r²SCAN+rVV10 gives SnKSb (P6_3mc) a heat of formation of -0.43 eV/atom.
PBE0 predicts that BeLa2O4 (Pnma) has an Eg (PBE0) of 5.08 eV.
r²SCAN+U gives KY2CuO4 (P-3m1) a density of 4.56 g cm⁻³ and an energy above the convex hull of competing phases of 27 meV per atom.
HSE06 predicts that CoTl2LiF6 (Fm-3m) has a theoretical band gap of 1.95 eV.